Simulation summary

Within MS0, In2B3N3P2 (R3m) (remark: doubtful: it includes the strain energy of another functional's geometry) is found to have a formation energy of 0.14 eV per atom. Pb3SSe2 (P-3m1) (-0.75% equibiaxial strain in (0001)) was studied in DFT (PBEsol), where its total energy per atom referenced to zero strain equals 0.806 meV/atom and its mean in-plane stress (negative in compression) equals -0.583 GPa. Within r²SCAN+SOC, Ag3Mo4 (Fmmm) is found to have a mean density of states in a window of roughly ±0.2 eV centred on EF of 0.729 states/eV per atom. Within HSE06+BSE, Al3N2As (Cmc21) (+0.75% equibiaxial strain in (001)) is found to have a n(589 nm) with excitonic effects of 2.926. F (Pbca) was studied in rVV10, where its cell volume per atom equals 14.0 Å3/atom. Within TM, TaC (Cmcm) is found to have a mean density of states in a window of roughly ±0.2 eV centred on EF of 0.269 states/eV per atom and a mean magnitude of the group velocity on the Fermi surface of 7.236 10⁵ m/s. Zn4HgSe2Te3 (R3m) was studied in hybrid DFT (HSE06), where its cell volume per atom equals 27.8 Å3/atom. CuBa2P2 (Cmc21) was studied in DFT (r2SCAN), where its unit-cell parameter a equals 4.135 Å, its length of lattice vector b equals 17.95 Å, its lattice parameter c equals 7.937 Å, its theoretical density equals 4.510 g/cm^3, its mean nearest-neighbour distance equals 2.667 Å and its shortest P–neighbor distance in the first coordination shell equals 2.281 Å. V3Te (I-42m) was studied in DFT (r2SCAN), where its mean density of states in a window of roughly ±0.4 eV centred on EF equals 0.928 states/eV per atom. MgAt2 (P-3m1) was studied in HSE06+D3, where its cell volume per atom equals 38.1 Å3/atom. C7H6N2 (P21) (at a pressure of 2 GPa) was studied in r²SCAN+D3(BJ) (remark: doubtful), where its hole effective mass (harmonic mean over directions) equals 4.685 m0. Within DFT (r2SCAN), Mg2La3Sn (Cmmm) is found to have a mean density of states in a window of roughly ±0.2 eV centred on EF of 0.912 states/eV per atom.